formula  space group  case  theory  result
Ti2MoAu2  Cmmm  -  r²SCAN  states at the Fermi level per eV per atom of its element (Ti 3d) 0.72; states at the Fermi level per eV per atom of its element (Mo 4d) 0.69; states at the Fermi level per eV per atom of its element (Au 5d) 0.056
Gd2O2ICl  P4mm  -  r²SCAN+rVV10  hole mass (in the ab plane) 0.59 m_e; hole mass (along c) 41 m_e
SnCa3Cl8  R-3m  -  r²SCAN+rVV10  mean electron mass 1.60 electron masses
Bi2K8Se  Immm  -  r²SCAN+rVV10  electrons per atom (filled shells, K 3p) 6.0; band centre from the valence band top (filled shells, K 3p) -15.01 eV; electrons per atom (filled shells, Bi 6s) 1.8; band centre from the valence band top (filled shells, Bi 6s) -9.04 eV; electrons per atom (filled shells, Bi 6p) 4.8; band centre from the valence band top (filled shells, Bi 6p) -0.45 eV
GaSrSi  P-6m2  -  r²SCAN  interband ε2 (3 eV) 12; interband ε2 (5 eV) 7.2
MoNbBa2N5  Cmc21  -  r²SCAN shifted to the HSE06 gap  refractive index at 589 nm (along a) 3.01; refractive index at 589 nm (along b) 2.83; refractive index at 589 nm (along c) 2.56
Sn2ZnHf6  P-62m  119Sn Mössbauer parameters  r²SCAN  isomer shift against CaSnO3 or SnO2 (Sn) 1.63 mm/s; quadrupole splitting (Sn) -0.68 mm/s; field gradient Vzz (Sn) 8.20 ×10²¹ V/m²; field gradient's asymmetry (Sn) 0.00
In2Mg5  Ibam  -  r²SCAN  plasma frequency 5.20 eV; rms Fermi velocity 8.30 ×10⁵ m/s; resistivity times mean free path 16.1 ×10⁻¹⁶ Ω m²; lowest plasma frequency 4.93 eV; highest plasma frequency 5.56 eV; resistivity times mean free path along best axis 14.5 ×10⁻¹⁶ Ω m²